Computed values

non-crystalline In2O3, In atom (bonded to 5 O; 3.75 Å from the defect) at an O vacancy holding one H (charge -1; as H on metal; the missing O was bonded to 3 In; nearest metals In at 1.8 Å, In at 1.9 Å, In at 2.2 Å, In at 3.5 Å and In at 3.5 Å) | DFT (r2SCAN) (remark: such values missed their lab check, which had only other elements; a learned potential made the glass; it may ionize in a larger cell; metals trap two of the electrons, and in HSE06 such forms are almost never as stable as charge +1) | ¹¹⁵In C_Q -377 MHz | quadrupolar asymmetry parameter η_Q 0.63
amorphous InGaZnO4, In atom (bonded to 5 O at 2.02 to 2.63 Å), defect-free, quenched sample 7 | HSE06 on r2SCAN geometries (remark: such values missed their lab check, which had only other elements; a learned potential made the glass; the sign means little, as η is near 1) | ¹¹⁵In C_Q 47 MHz